Compound, System, Method, Remark, Result
wurtzite AlN with 16.7% Lu on the cation sublattice, "(0001) film, 0% epitaxial strain, one Al40Lu8N48 SQS supercell, single-domain state", PBEsol, the same calculation in r2SCAN+rVV10 missed its lab check, "piezoelectric constant d33,f of a clamped film (along its normal) 7.26 pm/V"
"Pca2₁ ZrO2 with 12.5% Ga on cation sites, compensated by vacancies on 3.12% of O sites", "biaxially strained (0%) (001) film, one Zr28Ga4O62 special quasi-random supercell, monodomain state, direction 1 the long axis and direction 3 the polar axis, with P measured from fluorite", r2SCAN, not checked against measurements; the polar phase is strongly distorted, "piezoelectric constant d33,f of a clamped film (along its normal) -2.83 pm/V"
polar orthorhombic (Pca21) Hf0.5Zr0.5O2 with Er on 6.25% of the cation sites and compensating vacancies on 1.56% of the O sites, "(001) film at 0% biaxial strain, one quasi-random Hf15Zr15Er2O63 cell, single domain, axis 1 the long one and 3 along the polarization as counted from fluorite", r²SCAN+rVV10, not checked against measurements, "piezoelectric constant d33,f of a clamped film (along its normal) -3.71 pm/V"
wurtzite AlN with In on 8.33% of the cation sites, "(0001) film at +2% biaxial strain, one quasi-random Al44In4N48 cell, single domain", r²SCAN+rVV10, this method missed its lab check, "piezoelectric constant d33,f of a clamped film (along its normal) 5.76 pm/V"
polar orthorhombic (Pca21) ZrO2 with Ce on 12.5% of the cation sites, "(111) film at -2% biaxial strain, one quasi-random Zr28Ce4O64 cell, single domain, axis 1 the long one and 3 along the polarization as counted from fluorite", PBEsol, not checked against measurements, "piezoelectric constant d33,f of a clamped film (along its normal) -4.74 pm/V"
polar orthorhombic HfO2 with Ti substituting for 12.5% of the cations, "biaxially strained (-2%) (111) film, one Hf28Ti4O64 special quasi-random supercell, monodomain state, direction 1 the long axis and direction 3 the polar axis, with P measured from fluorite", r2SCAN, not checked against measurements, "piezoelectric constant d33,f of a clamped film (along its normal) -3.14 pm/V"
polar orthorhombic (Pca21) ZrO2 with In on 6.25% of the cation sites and compensating vacancies on 1.56% of the O sites, "(001) film at -2% biaxial strain, one quasi-random Zr30In2O63 cell, single domain, axis 1 the long one and 3 along the polarization as counted from fluorite", r2SCAN, not checked against measurements; functionals disagree widely, "piezoelectric constant d33,f of a clamped film (along its normal) -1.29 pm/V"
wurtzite AlN with 16.7% Gd on the cation sublattice, "(0001) film, -3% epitaxial strain, one Al40Gd8N48 SQS supercell, single-domain state", LDA, the same calculation in r2SCAN+rVV10 missed its lab check, "piezoelectric constant d33,f of a clamped film (along its normal) 3.19 pm/V"
polar orthorhombic (Pca21) Hf0.5Zr0.5O2 with Sc on 12.5% of the cation sites and compensating vacancies on 3.12% of the O sites, "(001) film at +2% biaxial strain, one quasi-random Hf14Zr14Sc4O62 cell, single domain, axis 1 the long one and 3 along the polarization as counted from fluorite", r²SCAN+rVV10, not checked against measurements, "piezoelectric constant d33,f of a clamped film (along its normal) -4.27 pm/V"
polar orthorhombic (Pca21) ZrO2 with Y on 12.5% of the cation sites and compensating vacancies on 3.12% of the O sites, "(111) film at +2% biaxial strain, one quasi-random Zr28Y4O62 cell, single domain, axis 1 the long one and 3 along the polarization as counted from fluorite", PBEsol, not checked against measurements; the polar phase is strongly distorted; a more distorted form of the stress-free polar phase is lower; functionals disagree widely, "piezoelectric constant d33,f of a clamped film (along its normal) 6.80 pm/V"
polar orthorhombic Hf0.5Zr0.5O2 with Ce substituting for 6.25% of the cations, "biaxially strained (+3%) (001) film, one Hf15Zr15Ce2O64 special quasi-random supercell, monodomain state, direction 1 the long axis and direction 3 the polar axis, with P measured from fluorite", PBEsol, not checked against measurements, "piezoelectric constant d33,f of a clamped film (along its normal) -8.23 pm/V"
"V,N-codoped polar orthorhombic Hf0.5Zr0.5O2 (Pca2₁) with V on 12.5% of cation sites and N on 6.25% of anion sites", "stress-free, one Hf14Zr14V4O60N4 SQS, monodomain, 1 = long axis, 3 = polarization direction with fluorite as the nonpolar reference", HSE06, not checked against measurements; the polar phase is strongly distorted, "piezoelectric constant d33,f of a clamped film (along c) -6.37 pm/V"
"(Mg, Ti)-codoped w-GaN with Mg on 8.33% and Ti on 8.33% of cation sites", "(0001) film, -2% epitaxial strain, one Ga40Mg4Ti4N48 SQS supercell, single-domain state", PBEsol, the same calculation in r2SCAN+rVV10 missed its lab check, "piezoelectric constant d33,f of a clamped film (along its normal) 1.78 pm/V"
wurtzite GaN with 33.3% La on the cation sublattice, "(0001) film, +3% epitaxial strain, one Ga32La16N48 SQS supercell, single-domain state", LDA, the same calculation in r2SCAN+rVV10 missed its lab check, "piezoelectric constant d33,f of a clamped film (along its normal) 6.40 pm/V"
"ZrO2 (polar orthorhombic, Pca2_1) co-doped with Ga on 6.25% and Sc on 6.25% of cation sites, with charge-compensating vacancies on 3.12% of the O sublattice", "stress-free, one Zr28Ga2Sc2O62 SQS, monodomain, 1 = long axis, 3 = polarization direction with fluorite as the nonpolar reference", PBEsol, not checked against measurements; the polar phase is strongly distorted; functionals disagree widely, "piezoelectric constant d33,f of a clamped film (along c) -6.93 pm/V"
"Pca2₁ Hf0.5Zr0.5O2 with 3.12% Sr on cation sites, compensated by vacancies on 1.56% of O sites", "biaxially strained (-3%) (001) film, one Zr16Hf15SrO63 special quasi-random supercell, monodomain state, direction 1 the long axis and direction 3 the polar axis, with P measured from fluorite", r2SCAN, not checked against measurements; functionals disagree widely, "piezoelectric constant d33,f of a clamped film (along its normal) -1.07 pm/V"
wurtzite AlN with Zn on 16.7% of the cation sites and Zr on 16.7% of the cation sites, "(0001) film at +2% biaxial strain, one quasi-random Al32Zn8Zr8N48 cell, single domain", PBEsol, the same calculation in r2SCAN+rVV10 missed its lab check, "piezoelectric constant d33,f of a clamped film (along its normal) 14.16 pm/V"
cation-deficient wurtzite Al0.75Sc0.25N with 2.08% of cation sites vacant to compensate Hf on 6.25% of cation sites, "(0001) film, 0% epitaxial strain, one Al32Sc12Hf3N48 SQS supercell, single-domain state", r2SCAN, the same calculation in r2SCAN+rVV10 missed its lab check, "piezoelectric constant d33,f of a clamped film (along its normal) 12.18 pm/V"
"(Ca, Zr)-codoped w-AlN with Ca on 8.33% and Zr on 8.33% of cation sites", "(0001) film, +2% epitaxial strain, one Al40Ca4Zr4N48 SQS supercell, single-domain state", r2SCAN, the same calculation in r2SCAN+rVV10 missed its lab check, "piezoelectric constant d33,f of a clamped film (along its normal) 8.84 pm/V"
wurtzite Al0.67Sc0.33N with 16.7% Ga on the cation sublattice, "(0001) film, +1% epitaxial strain, one Al24Sc16Ga8N48 SQS supercell, single-domain state", r²SCAN+rVV10, this method missed its lab check, "piezoelectric constant d33,f of a clamped film (along its normal) 13.99 pm/V"
"(Li, Ta)-codoped w-AlN with Li on 16.7% and Ta on 16.7% of cation sites", "unstressed single-domain crystal, disorder represented by a single Al32Li8Ta8N48 quasirandom cell", r2SCAN, the same calculation in r2SCAN+rVV10 missed its lab check; functionals disagree widely, "piezoelectric constant d33,f of a clamped film (along c) 19.15 pm/V"
"(Mg, Hf)-codoped w-AlN with Mg on 16.7% and Hf on 16.7% of cation sites", "(0001) film, -2% epitaxial strain, one Al32Mg8Hf8N48 SQS supercell, single-domain state", r2SCAN, the same calculation in r2SCAN+rVV10 missed its lab check, "piezoelectric constant d33,f of a clamped film (along its normal) 5.90 pm/V"
polar orthorhombic (Pca21) HfO2, "(101) film at -3% biaxial strain, single domain, axis 1 the long one and 3 along the polarization as counted from fluorite", r²SCAN+rVV10, not checked against measurements, "piezoelectric constant d33,f of a clamped film (along its normal) -6.09 pm/V"
"Pca2₁ Hf0.5Zr0.5O2 with 3.12% Zn on cation sites, compensated by vacancies on 1.56% of O sites", "biaxially strained (0%) (001) film, one Zr16Hf15ZnO63 special quasi-random supercell, monodomain state, direction 1 the long axis and direction 3 the polar axis, with P measured from fluorite", LDA, not checked against measurements, "piezoelectric constant d33,f of a clamped film (along its normal) -3.96 pm/V"
"Pca2₁ ZrO2 with 6.25% Gd on cation sites, compensated by vacancies on 1.56% of O sites", "biaxially strained (0%) (111) film, one Zr30Gd2O63 special quasi-random supercell, monodomain state, direction 1 the long axis and direction 3 the polar axis, with P measured from fluorite", LDA, not checked against measurements, "piezoelectric constant d33,f of a clamped film (along its normal) -0.03 pm/V"
polar orthorhombic (Pca21) Hf0.5Zr0.5O2 with Ga on 6.25% of the cation sites and compensating vacancies on 1.56% of the O sites, "(001) film at -2% biaxial strain, one quasi-random Hf15Zr15Ga2O63 cell, single domain, axis 1 the long one and 3 along the polarization as counted from fluorite", r²SCAN+rVV10, not checked against measurements, "piezoelectric constant d33,f of a clamped film (along its normal) -1.10 pm/V"
polar orthorhombic (Pca21) HfO2 with Mg on 9.38% of the cation sites and compensating vacancies on 4.69% of the O sites, "stress-free, one quasi-random Hf29Mg3O61 cell, single domain, axis 1 the long one and 3 along the polarization as counted from fluorite", LDA, not checked against measurements; functionals disagree widely, "piezoelectric constant d33,f of a clamped film (along c) -2.98 pm/V"
"Pca2₁ ZrO2 with 3.12% Mg on cation sites, compensated by vacancies on 1.56% of O sites", "biaxially strained (-2%) (111) film, one Zr31MgO63 special quasi-random supercell, monodomain state, direction 1 the long axis and direction 3 the polar axis, with P measured from fluorite", LDA, not checked against measurements, "piezoelectric constant d33,f of a clamped film (along its normal) -3.30 pm/V"
wurtzite AlN with Y on 33.3% of the cation sites, "(0001) film at -1% biaxial strain, one quasi-random Al32Y16N48 cell, single domain", r²SCAN+rVV10, this method missed its lab check, "piezoelectric constant d33,f of a clamped film (along its normal) 7.96 pm/V"
wurtzite AlN with 45.8% Sc on the cation sublattice, "unstressed single-domain crystal, disorder represented by a single Al26Sc22N48 quasirandom cell", r2SCAN, functionals disagree widely, "piezoelectric constant d33,f of a clamped film (along c) 21.01 pm/V"
wurtzite Al0.75Sc0.25N with 8.33% Ga on the cation sublattice, "(0001) film, +3% epitaxial strain, one Al32Sc12Ga4N48 SQS supercell, single-domain state", PBEsol, the same calculation in r2SCAN+rVV10 missed its lab check, "piezoelectric constant d33,f of a clamped film (along its normal) 20.72 pm/V"
wurtzite GaN with 8.33% Y on the cation sublattice, "(0001) film, -2% epitaxial strain, one Ga44Y4N48 SQS supercell, single-domain state", r2SCAN, the same calculation in r2SCAN+rVV10 missed its lab check, "piezoelectric constant d33,f of a clamped film (along its normal) 1.97 pm/V"